Simulation summary

According to r2SCAN meta-GGA, neutral interstitial hydrogen in Ca5Se4Te in I4/m, tetragonal (periodic cell with 30 atoms) has a net spin moment of the cell of 1 μB. At the DFT (PBEsol) level, the (010) TaO2 surface in P21/c, monoclinic (d_slab = 4.8 Å) shows an ionization potential of 4.87 eV. According to DFT (PBEsol), a neutral gallium-on-antimony antisite in Hf3Ti7Ga3Sb3 in P-62m, hexagonal (32-atom supercell, referenced to the pure elements) has a formation energy of 0.25 eV. According to PET-MAD-S 1.6 (machine-learned potential), Zr2AgIn in P4/mmm has a lowest optical phonon at the zone centre (negative if imaginary) of 87.50 cm⁻¹. At the MS1 level, MgSc2Fe in P4/mmm shows a density of states within about 0.2 eV of the Fermi level of 0.237 states/eV per atom. At the HSE06 hybrid DFT level, copper at the cobalt position in Ti2Co2NiSi4 in P-3m1, trigonal (12.5% Cu doping) (remark: doubtful: the average over energy may be far from the value at the Fermi level itself, and can even change the other way) shows a density of states within about 0.4 eV of the Fermi level of 0.338 states/eV per atom. According to r2SCAN meta-GGA, PtAs in P-3m1 has a lattice constant a of 3.846 Å and a lattice constant c of 6.055 Å. At the r2SCAN meta-GGA level, niobium at the silver position in orthorhombic AgAlO2 (1 out of 8) (remark: doubtful: the moment doesn't fit the electron count, so bands are partly filled on this k-mesh) shows a net spin moment of the cell of 2.889 μB and a largest spin moment on one atom of 1.467 μB. At the HSE06 hybrid DFT level, Br substituting for I in a sheet of ThNI (12.5% Br) shows a height between the outermost atoms of 6.298 Å, a mean distance from the doped site to its 13 nearest neighbours of 3.686 Å and a change in area per atom of -0.463 %. At the r2SCAN meta-GGA level, the (10-11) TiCo6Si6 surface in P6/mmm, hexagonal (d_slab = 10.9 Å) (remark: doubtful) shows a magnetic moment of 0.17 μB/atom. According to DFT (PBEsol), a (001)-cut slab of RuFeIr3 (thickness t ≈ 10 Å (ordered-cell indices), Pt substitution at the outermost Ir sites) has a work function of 5.30 eV. At the DFT (PBEsol) level, Ca4Ir4SO13 in C2, monoclinic (well-separated dopants) shows a density of states within about 0.4 eV of the Fermi level of 0.645 states/eV per atom and an interaction energy of the pair (negative for attraction) of 0.005 eV. At the revTPSS level, S substituting for Te (next to 1 Ag and 3 Ga) in AgGaTe2 in R3m (1 in 14) (remark: doubtful: it includes the strain energy of another functional's geometry) shows a substitution energy of 0.06 eV. At the DFT (PBEsol) level, a neutral platinum-on-iridium antisite in Mg3Ir2PtIn3 in P-62m, hexagonal (27-atom supercell, referenced to the pure elements) shows a formation energy of -0.88 eV. According to HSE06 hybrid DFT, the (001) CeTeCl surface in P4/nmm, tetragonal (d_slab = 8.1 Å) (remark: doubtful) has an electron affinity of 4.59 eV. According to DFT (PBEsol), a neutral Te vacancy (site 2 of 2) in a sheet of In8Te2Se3S3 (32-atom cell, from the pure elements) has a formation energy of 1.35 eV.